Computed values

C49 TiSi2 (Cmcm), (001) surface, 7.2 Å film by GGA-PBE => E_vac − EF 4.43 eV; vs observed: TiSi2 (Fddd): work function 3.95 eV
Li2 S1 (Immm), neutral antisite Li on the S sublattice, (110)-oriented, in-plane biaxial strain of +3.6%, supercell size 24 atoms by GGA-PBE => total spin magnetic moment of the cell 1 Bohr magnetons, maximum spin magnetic moment on a single atom 0.064 Bohr magnetons
EuGaAl2As (P3m1), Hg substituting for Al (7-fold site), 1 in 12 by GGA-PBEsol => total spin magnetic moment of the cell 41.32 Bohr magnetons, maximum spin magnetic moment on a single atom 6.665 Bohr magnetons
Al5 Cd2(100) surface (I4/mmm), 4.4 Å thick film by PW91 (remark: doubtful: it includes the strain energy of another functional's geometry) => E_surf 0.81 J m-2
Ta2NbC3 (P-3m1), neutral N interstitial, 24-atom cell, from the pure elements by GGA-PBEsol => energy of formation 3.91 eV
SnTiO4 (I41md), (110) surface, 7.1 Å film by GGA-PBE => ionisation energy 7.77 eV
CdHgSTe (R3m), Cl substituting for Te, 1 in 7 by GGA-PBEsol => calculated ε(lowest unoccupied) − ε(highest occupied) 0.000 eV
Ge1 O4 Sn1(010) surface (P2_1/c), 4.7 Å thick film by GGA-PBE => CBM depth below vacuum 6.22 eV
ferroelectric LiNbO3 (R3c), (11-20) surface, 10.4 Å film by HSE06@PBE => CBM depth below vacuum 2.82 eV; vs observed: LiNbO3 (R3c): electron affinity 1.5 eV
Cd1 Pb1 S1 Se1 (P3m1) by r²SCAN => calculated band-gap energy 0.82 eV
Li2 O1 (Fm-3m) by GGA-PBE => formation energy -1.87 eV per atom; vs observed: formation enthalpy -599.1 kJ/mol (anti-CaF2 type)
Ga3P2As (P3m1), (11-20) surface, 3.9 Å film by HSE06@PBE => ionisation energy 5.87 eV
Ga1 In1 O4 Zn1(11-20) surface (R3m), 5.0 Å thick film by GGA-PBE => mean nearest-neighbor separation 1.955 angstrom, slab thickness d between the centres of the outermost atoms 3.601 angstrom, minimum distance between any two atoms 1.856 angstrom
InGa3O6 (R3), neutral F interstitial, 40-atom cell by GGA-PBEsol => total spin magnetic moment of the cell 1 Bohr magnetons, maximum spin magnetic moment on a single atom 0.207 Bohr magnetons
Ge2 P2 Te1 (P-3m1), 2D sheet, 1-layer-thick film by optB88-vdW => E_vac − EF 5.14 eV
Hg3BiSbS2Cl8 (Cm) by r²SCAN+D3(BJ) => formation energy -0.90 eV per atom